DFT results

With r2SCAN+rVV10, we obtain for the reaction Si2H6(g) → SiH3* + SiH3* (dissociative adsorption; SiH3 goes to the Ge atom and SiH3 to the Sn atom) at neighbouring atoms of two dimers in one row (bare Ge and bare Sn) on otherwise hydrogen-terminated Ge(001) 2x1 surface (2.56 nm² cell) a Si–Ge distance for the bond formed in the reaction, in the product of 2.37 Å and a Si–Sn distance for the bond formed in the reaction, in the product of 2.58 Å.